First-principles data

## ordered Ga₀.₅Al₀.₅N (P4/mmm), (001) in-plane biaxial strain of -1.6%
DFT-PBEsol results
static dielectric constant: 32.2

## IrNiSi₂ (P4mm)
PET-OMat-S (machine-learned potential) results
average volume per atom: 12.9 Å³/atom

## hcp Cu, (112̄0) in-plane biaxial strain of +1.2%
DFT-PBEsol results
frequency of the lowest Γ-point optical mode (negative values denote imaginary frequencies): 101.5 cm^-1

## Mg₂OsH₆ (Fm3̄m)
DFT-PBEsol results
lattice constant a: 6.613 angstrom
ρ_calc: 5.625 g/cm³
average nearest-neighbor distance ⟨dNN⟩: 1.838 angstrom
d_min(H–first shell): 1.695 angstrom
longest H bond length in the first coordination shell: 1.695 angstrom
experiment: a = 6.683 Å (K2PtCl6 type, powder, X-ray and neutron diffraction)

## SmYAu₂Bi₄ (P4mm)
DFT-PBEsol results
formation energy: -0.59 eV per atom

## Mn₂FeTe₃ (R3̄c), (0001) in-plane biaxial strain of -3%
DFT-PBEsol results
average volume per atom: 18.1 Å³/atom

## RuCoIrPtSi₈ (Pmm2), under biaxial strain of +2.4% in the (001) plane, other dimensions fixed
DFT-PBE results
electronic DOS in a window of about ±0.4 eV centered on the Fermi energy: 0.365 states/eV per atom

## Al₂B₄N₅Sb (Amm2)
HSE06@PBE results
calculated minimum direct band gap: 1.320 eV